DFT results

Formula, System, Method, Remark, Result
InGaZnO4 in the amorphous phase, "O atom (bonded to 1 In and 2 Ga at 1.89 to 2.08 Å), defect-free, quenched sample 2", DFT-r2SCAN, such values missed their lab check; a learned potential made the glass, ¹⁷O quadrupolar coupling constant C_Q 5.17 MHz; η (EFG) 0.33
amorphous In-Zn-O with In:Zn = 1:1, "O atom (bonded to 2 In and 1 Zn; 3.16 Å from the defect) at interstitial H (charge +1; as a hydroxyl; nearest metals Zn at 2.4 Å, In at 2.5 Å, Zn at 2.6 Å, In at 2.6 Å and In at 2.7 Å)", LAK on r²SCAN geometries, "such values missed their lab check; a learned potential made the glass; the sign means little, as η is near 1", ¹⁷O quadrupolar coupling constant C_Q -3.52 MHz